| Crystal | System | Theory | Remark | Lowest unoccupied state in the upper half of the slab, referenced to the vacuum level [eV] |
|---|---|---|---|---|
| rearranged F-containing amorphous Al2O3 after replacement of 5.4 O/nm² with 2 F each | 1.11 nm² slab cell | r2SCAN+rVV10 | a rebuilt layer, which a real surface needn't reach; one patch of a glass that a learned potential made | -3.43 |